Calculated properties

Q: What does GW (G0W0@PBEsol) give for Mg8SSe7 (space group P3m1)?
A: The calculated band gap is 4.1 eV.

Q: What does HSE06 give for Ga$_5$N$_3$As$_2$ (space group #160)?
A: The calculated band gap is 0.0 eV.

Q: What does rVV10 give for Br2F2Ru (space group Cmmm, no. 65) (remark: not the ground state)?
A: The lowest optical phonon at the zone centre (negative if imaginary) is 67.26 cm⁻¹.

Task: estimate the r²SCAN result for MgPb$_3$Sn$_2$Se$_6$ (space group #156) (uniaxially strained by +1% along [11$\bar{2}$0]).
Answer: lattice constant a 4.244 Å, lattice constant c 20.91 Å, density 6.865 g/cm³, mean distance to the nearest neighbour 2.974 Å, shortest distance from Se to its first shell of neighbours 2.818 Å and longest distance from Se to its first shell of neighbours 3.102 Å

Q: What does PBEsol give for AgBiSiSe$_4$ (space group #82)?
A: The lowest optical phonon at the zone centre (negative if imaginary) is 31.79 cm⁻¹.

Task: estimate the LDA result for Ag$_3$Cd$_2$AsO$_6$ (space group #12) (remark: doubtful: it includes the strain energy of another functional's geometry).
Answer: formation energy -1.0 eV per atom

Q: What does MACE-MPA-0+D3(BJ) (machine-learned potential) give for Sn$_3$As$_4$ (space group #215) (under 3 GPa) (remark: without LO-TO splitting)?
A: The highest zone-center phonon is 217 cm⁻¹.

Task: estimate the r²SCAN result for GaAl3SbAs3 (space group P3m1).
Answer: formation energy -0.5 eV per atom